Computed values

Compound & Symmetry & Method & Result \\
\hline
rhombohedral Y3In3ZrSe8 & R-3m, No. 166 & r²SCAN+rVV10 & distance to the convex hull 34 meV per atom; cohesion energy 4.74 eV atom⁻¹; mass per unit volume 5.14 g/cm^3 \\
monoclinic RbHgAuS2 & P2/c, No. 13 & r²SCAN+rVV10 & effective mass of electrons at an angle of 9° to the normal of the (100) plane 0.38 m_0; electron effective mass at 9° from the c axis 0.49 m_0; electron effective mass along b 2.8 m_0 \\